hybrid DFT (HSE06) gives a silver-for-copper substitution in CoCuF6 (#12) (1 in 4) (remark: doubtful: the run may have ended in a false, metastable or unconverged electronic or spin state) a theoretical widest DOS gap near the Fermi level E_F of 2.562 eV, a theoretical gap between the highest occupied and lowest unoccupied levels of 2.562 eV and a total spin moment per cell of 18 Bohr magnetons.

DFT (r2SCAN) gives the neutral oxygen interstitial in CsRu2As2 (#139) (25-atom cell, from the pure elements) an E_form of -2.15 eV.

MACE-MPA-0 (machine-learned potential) predicts that the neutral oxygen interstitial in HgSb2 (#164) (27-atom cell, Sb-rich) has an E_form of -1.32 eV.

hybrid DFT (HSE06) predicts that the (1 1 0) Ru4FeGa5 surface (#123) (6.3 Å film) has a D(E) averaged from about 0.2 eV below to about 0.2 eV above E_F of 0.358 states/eV per atom, a DOS spin polarization near E_F of -24.97 % and a maximum local spin moment of 3.157 Bohr magnetons.

MACE-MPA-0 (machine-learned potential) predicts that YbCuBi (#186) has a formation enthalpy of -0.55 eV per atom.

DFT (r2SCAN) gives Pt substituting for Co (site 3 of 5) in Co5Pd4Ni (P3m1) (5% Pt) a D(E) averaged from about 0.4 eV below to about 0.4 eV above E_F of 0.879 states/eV per atom, a DOS spin polarization near E_F of -67.51 %, a total spin moment per cell of 45.69 Bohr magnetons and a maximum local spin moment of 2.166 Bohr magnetons.

hybrid DFT (HSE06) gives the (1 1 0) LaY5Al4 surface (#123) (7.5 Å film) (remark: doubtful: it includes the strain energy of another functional's geometry) a specific surface energy of 1.12 J/m^2.

Experimentally, NiSe2 (Pa-3) has a formation enthalpy of -108.78 kJ/mol, or -0.37582 eV/atom. DFT (r2SCAN) predicts that nickel diselenide (#141) has a formation enthalpy of -0.31 eV per atom.